Calculated properties

crystal  space group  system  method  remark  result
α-cristobalite SiO2(101) with 4.9 single silanols per nm²  -  band of the skeletal bend at C bonded to three C and Ru (mixed with the skeletal bend at Ru bonded to five C and two O; the 4th highest in wavenumber of 4 such; one mode per cell) at the reacting site after the step O-H* + Ru(EtCp)(dmpd) → O-Ru(dmpd)* + EtCpH (dmpd = 2,4-dimethylpentadienyl), 1.6 nm² cell  rev-vdW-DF2  not checked against measurements; the product may have lower forms  infrared intensity (per cell, field normal to the surface) 0.0 km/mol
hydroxylated β-Ga2O3(010), with 5.8 terminal OH and 5.8 bridging OH per nm²  -  C atom (in C11H25HfN3; bonded to 3 H and N; C-N 1.45 Å; one of 5 alike) of reacted HfCp(NMe2)3 (turned into C11H25HfN3 (with H2 from the slab, on O)), coverage 0.73 per nm²  r2SCAN ΔSCF on r2SCAN+rVV10 geometries  its lab check passed, but had no case like this; other products may be lower  core-level C 1s binding energy (from the vacuum level of the adsorbate-free surface, calibrated to one measured line) 290.95 eV
gas-phase reaction of IrF6 with CH3C(O)OH to form Ir(CH3C(O)O)F5 by proton transfer and HF elimination  -  -  r2SCAN-D4//ωB97X-D3(BJ)  the same calculation in ωB97M-V missed its lab check on transition metals' reaction enthalpies; strong spin-orbit coupling is left out  reaction enthalpy at 298 K 30.0 kJ/mol
wurtzite BeO  P63mc  Zn on Be's site next to a vacancy of Be, in the lowest form on its migration path  DFT (PBEsol)  a rival form or path lies close; not checked against measurements  relaxation volume (charge -2, Fermi level at the valence band top) 13.3 Å³; relaxation volume (charge -2, Fermi level at the conduction band bottom) -2.1 Å³
H_i close to the Si(111)–Si3N4 boundary  -  amorphous Si3N4 layer, 0.9 Å away from interface 1, bonded to 1 nitrogen atom(s) when the charge is +1 and 1 when it is -1  TASK  one site in one model; a metastable level in HSE06; the H stays a proton, with its electrons on the stack's own atoms; the same calculation in HSE06 missed its lab check  transition level above valence band of Si (0/-1) 0.59 eV
monoclinic HfO2  P21/c  La on Hf's site next to interstitial Cu, net spin 1 μB at charge +1 and 0 μB at charge 0  HSE06 hybrid DFT  the host also self-traps holes; such energies were too low in their lab check  vertical emission energy if radiative (hole capture at charge 0) 0.84 eV; vertical photoionization energy (hole release from charge +1) 4.10 eV
wurtzite-type GaN with calcium substituted on 16.7% and hafnium on 16.7% of the cation sites  -  film orientation (0001), 0% biaxial strain, single quasi-random Ga32Ca8Hf8N48 supercell, lowest unconstrained path located for switching 48 formula units  HSE06 on r2SCAN+rVV10 geometries  not checked against measurements  switching barrier 76.7 meV per formula unit
gaseous ReI3  -  name: rhenium triiodide  G0W0@ωB97X-D3(BJ)//ωB97X-D3(BJ)  not checked against measurements  binding energy of occupied level 1 (counted from the highest, with levels of like energy grouped) 8.1 eV; binding energy of occupied level 2 (counted from the highest, with levels of like energy grouped) 8.8 eV; binding energy of occupied level 3 (counted from the highest, with levels of like energy grouped) 9.0 eV; binding energy of occupied level 4 (counted from the highest, with levels of like energy grouped) 9.3 eV; binding energy of occupied level 5 (counted from the highest, with levels of like energy grouped) 9.6 eV; binding energy of occupied level 6 (counted from the highest, with levels of like energy grouped) 10.1 eV
hexagonal germanium dioxide  -  Hf incorporated on the Ge sublattice paired with F incorporated on the O sublattice, charge state +1  r2SCAN meta-GGA  such values missed their lab check  initial-state O 1s binding-energy shift from the perfect crystal (mean over 2 atoms 1.9 Å from the defect's centre) 0.11 eV; initial-state O 1s binding-energy shift from the perfect crystal (one atom 2.0 Å from the defect's centre) -0.04 eV; initial-state Ge 2p binding-energy shift from the perfect crystal (one atom 3.1 Å from the defect's centre) 0.56 eV; initial-state O 1s binding-energy shift from the perfect crystal (one atom 3.3 Å from the defect's centre, the lower in value of 2 sorts there) 0.35 eV; initial-state O 1s binding-energy shift from the perfect crystal (one atom 3.3 Å from the defect's centre, the higher in value of 2 sorts there) 0.49 eV; initial-state Ge 2p binding-energy shift from the perfect crystal (one atom 3.4 Å from the defect's centre) 0.46 eV
the gas-phase protolysis RuOF4 + HI → RuOF3I + HF  -  -  ωB97M-V//ωB97X-D3(BJ)  -  Eckart tunneling factor at the highest transition state (100 °C) 1.5; Eckart tunneling factor at the highest transition state (200 °C) 1.3; Eckart tunneling factor at the highest transition state (300 °C) 1.2; Eckart tunneling factor at the highest transition state (400 °C) 1.1
diplatinum silicide  I4/mmm  substrate-free layer, 1.89 nm thick, parallel to the (001) plane, 13 atomic planes thick, silicon outermost on each side  PBEsol on rescaled r2SCAN geometries  not checked against measurements  excess energy over the bulk crystal (0 K, surplus atoms referred to diamond Si) 0.115 eV/atom; excess energy per nominal surface area (0 K, surplus atoms referred to diamond Si) 1.13 J/m²
wurtzite aluminum nitride  P63mc  Mg incorporated on the Al sublattice paired with C incorporated on the N sublattice, charge +1, spin 1/2, about C1 symmetry, nucleus: Al with 4 N at 1.87 to 1.99 Å, 3.0 Å from the atom with the most spin  DD-PBE0 on HSE06 geometries  this charge is never the stable one  quadrupole coupling eQVzz/h of ²⁷Al 9.21 MHz; net spin on the atom (in its Voronoi cell) 0.011 electrons